With DFT (r2SCAN), we obtain for MnPd3Zn12 (P4/mmm) a resistivity times mean free path along worst axis of 12.6 ×10⁻¹⁶ Ω m² and a spin polarisation of current of 44 %.
With r2SCAN + spin-orbit coupling, we obtain for monoclinic Br₆CuKTi (C2) a valence spin splitting of 11 meV and a conduction spin splitting of 4 meV.
Calculations on monoclinic C₂H₂CdClN₃ (C2/c) with r2SCAN+rVV10 yield an electrons per atom (filled shells, H 1s) of 0.7, a band centre from the valence band top (filled shells, H 1s) of -6.11 eV, an electrons per atom (filled shells, Cl 3p) of 5.7 and a band centre from the valence band top (filled shells, Cl 3p) of -1.64 eV.
With r2SCAN+rVV10, we obtain for triclinic C₂₀H₁₂FeN₈Pt (P1̄) an electrons per atom (filled shells, Fe 3d) of 6.5, a band centre from the valence band top (filled shells, Fe 3d) of -1.10 eV, an electrons per atom (filled shells, Pt 5d) of 8.6, a band centre from the valence band top (filled shells, Pt 5d) of -3.80 eV, an electrons per atom (filled shells, C 2p) of 2.6 and a band centre from the valence band top (filled shells, C 2p) of -5.65 eV.
Calculations on AgIn6Ga2 (C2/m) with DFT (r2SCAN) yield a formation energy of 0.1 eV per atom.
With r2SCAN+U, we obtain for tetragonal CrGeO₆Sb (P4₂nm) a quadrupole coupling size (Ge) of 12.5 MHz, a highest NQR line (Ge) of 2.07 MHz, a field gradient Vzz (Sb) of -5.12 ×10²¹ V/m², a field gradient's asymmetry (Sb) of 0.12, a quadrupole coupling size (Sb) of 67.2 MHz and a highest NQR line (Sb) of 20.1 MHz.
With DFT (r2SCAN), we obtain for tetragonal AuCaPdSi₂ (I4̄m2) a volume of 18 Å³ per atom.
Calculations on tetragonal AsTl₄ (P4/nbm) with r2SCAN+rVV10 yield a calculated band gap with spin-orbit coupling of 0.00 eV.
Calculations on triclinic C₃₀H₂₂F₁₀N₂O₄ (P1̄) with r2SCAN+rVV10 yield a field gradient Vzz (N) of -5.90 ×10²¹ V/m², a field gradient's asymmetry (N) of 0.34, a quadrupole coupling size (N) of 2.92 MHz and a highest NQR line (N) of 2.44 MHz.
Calculations on rhombohedral Ir₃MnY₂ (R3̄m) with DFT (r2SCAN) yield a states at Fermi level with spin-orbit coupling of 0.55 per eV per atom and a cohesive energy with spin-orbit coupling of 5.92 eV/atom.
With DFT (r2SCAN), we obtain for monoclinic AgO₆SiTe (C2/c) a mean Bader charge (Ag) of 1.16 e, a mean Bader charge (Si) of 3.32 e, a mean Bader charge (Te) of 3.44 e and a mean Bader charge (O) of -1.32 e.
Calculations on orthorhombic ordered Mg₀.₅Zn₀.₅Se (Pmc2₁) with r2SCAN+rVV10 yield a bulk over shear modulus of 2.77, a longitudinal sound speed of 4.51 km/s, a transverse sound speed of 2.23 km/s, a mean sound speed of 2.50 km/s, a Debye temperature of 257 K and a minimum lattice thermal conductivity of 0.60 W/(m K).